First-principles data

P substituting for N (site 4 of 5) in Ti6Cr2C3N5 (P1) (1 in 10) was studied in HSE06, where its density of states within about 0.4 eV of the Fermi level equals 0.184 states/eV per atom, its spin polarisation near the Fermi level equals -31.27 %, its net spin moment of the cell equals 8.179 μB and its largest spin moment on one atom equals 2.382 μB.
Within HSE06+D3(BJ), ScHCl (R3̄m) is found to have a calculated band gap of 0.00 eV.
Within PET-OMat-S (machine-learned potential), a neutral Zn vacancy defect (site 2 of 3) in Zn₆S₅Te (C2) (36-atom cell, from the pure elements) is found to have a defect formation energy of 3.40 eV.
Within HSE06, a neutral Ru-on-Ta antisite in Ta2CrRu (Fm-3m) (32-atom cell, from the pure elements) (remark: doubtful: it includes the strain energy of another functional's geometry) is found to have a defect formation energy of 2.07 eV.